tetragonal Pb2ZrTiO6 (#123), input structure in space group P4/mmm
functional: rSCAN
calculated direct band gap: 2.705 eV

tetragonal NaLaZr2O6 (#123), at p = 12 GPa
functional: GGA-PBEsol
calculated direct band gap: 3.311 eV

hexagonal Al4N3P (#187)
functional: revPBE+D3(BJ)
calculated direct band gap: 0.352 eV

KMoS2 (P-1), -1% uniaxial strain along [100]
functional: SCAN
calculated direct band gap: 1.065 eV

monoclinic H2CdSiO4 (#6)
functional: GW (G₀W₀@PBEsol)
calculated direct band gap: 4.561 eV

cubic BaTiO3 (#221)
functional: HSE06
calculated direct band gap: 3.261 eV
experiment: band gap = 3.41 eV (thermal gap from high-temperature equilibrium conductivity (above 600 C), conductivity minimum vs PO2)

tetragonal AlPO4 (#113)
functional: GLLB-SC
calculated direct band gap: 6.602 eV

cubic GaN, biaxial ε_∥ = +0.8%, (001) plane
functional: HSE06@PBE
calculated direct band gap: 2.913 eV
experiment: unstrained GaN (zincblende, F-43m): band gap = 3.3 eV (extrapolated to 0 K)